CsGaOBr₂ (space group Pnma, no. 62) | r2SCAN | ρ: 3.66 g/cm³ | ΔE vs. competing phases: 126 meV/atom | E_coh per atom: 3.49 eV per atom
Li2ThSb2 (space group P-3m1) | r2SCAN+rVV10 | ρ: 6.07 g/cm³ | ΔE vs. competing phases: 10 meV/atom | E_coh per atom: 3.95 eV per atom
intermetallic SrTl₄ (space group I4/m, no. 87) | r2SCAN | ρ: 9.85 g/cm³ | ΔE vs. competing phases: 33 meV/atom | E_coh per atom: 2.26 eV per atom | density of states at the Fermi level: 0.41 per eV per atom
AlSBr (space group Pca21) | r2SCAN+rVV10 | ρ: 2.92 g/cm³ | ΔE vs. competing phases: -9 meV/atom | E_coh per atom: 4.03 eV per atom
Rb2BeTiO4 (space group Cm) | r2SCAN+rVV10 | ρ: 4.07 g/cm³ | E_coh per atom: 5.45 eV per atom
Cs₂Ag₃BH₄ (space group P3m1, no. 156) | r2SCAN+rVV10 | ρ: 4.63 g/cm³ | ΔE vs. competing phases: 44 meV/atom | E_coh per atom: 2.91 eV per atom | density of states at the Fermi level: 0.16 per eV per atom
Ni₃P (nickel phosphide) (space group R3, no. 146) | r2SCAN | ρ: 7.97 g/cm³ | E_coh per atom: 4.66 eV per atom | density of states at the Fermi level: 0.482 per eV per atom; vs experiment: Ni3P (I-4): density 7.66 g/cm³ (X-ray)
PbSnF₄ (lead tin fluoride) (space group Aem2, no. 39) | r2SCAN+rVV10 | ρ: 6.95 g/cm³ | ΔE vs. competing phases: -8 meV/atom | E_coh per atom: 4.22 eV per atom; vs experiment: PbSnF4 (tetragonal, P4/nmm): density 6.57 g/cm³ (X-ray density)